Task: estimate the GGA-PBE result for Hf2ZrNb2N5 (I4mm) (+1.6% biaxial strain in the (100) plane, other dimensions held) (remark: doubtful).
Answer: strain-induced change in total energy 11.09 meV per atom

Q: What does MACE-MPA-0 (machine-learned potential) give for Ta2W2Mo (Fmm2) (-2.4% uniaxial strain along [001])?
A: The strain-induced change in total energy is 7.991 meV per atom and the uniaxial stress σ (positive in tension) is -6.362 GPa.

Task: estimate the PET-OMAD-S (machine-learned potential) result for CuPt-ordered Ga₂PAs (R3m) (+2% [11-20] uniaxial strain).
Answer: strain-induced change in total energy 2.613 meV per atom and uniaxial stress σ (positive in tension) 1.972 GPa

Q: What does PET-OMat-S+D3(BJ) (machine-learned potential) give for trigonal Cd₂SSe (P3m1) ((0001)-plane biaxial strain: +1%, cell clamped out of plane)?
A: The strain-induced change in total energy is 2.004 meV per atom and the mean biaxial stress (tension positive) is 1.167 GPa.

Q: What does PET-OMAD-S (machine-learned potential) give for rock-salt CsCl (Fm-3m) (-2% biaxial strain in the (001) plane)?
A: The strain-induced change in total energy is 4.223 meV per atom and the mean biaxial stress (tension positive) is -0.879 GPa.

Q: What does PET-OMAD-S (machine-learned potential) give for monoclinic TaNb₂N₃ (Cm) (ε_biax = +1.5% in the (001) plane)?
A: The strain-induced change in total energy is 8.555 meV per atom and the mean biaxial stress (tension positive) is 8.586 GPa.

Task: estimate the r2SCAN+D3(BJ)-ATM result for 3R-gallium selenide (ε_biax = +3% in the (0001) plane).
Answer: strain-induced change in total energy 15.97 meV per atom and mean biaxial stress (tension positive) 3.287 GPa

Q: What does PET-OMat-S (machine-learned potential) give for Mg3Zn5O8 (Pm) (+2.25% shear strain between [001] and [010])?
A: The strain-induced change in total energy is 0.900 meV per atom and the shear stress is 1.026 GPa.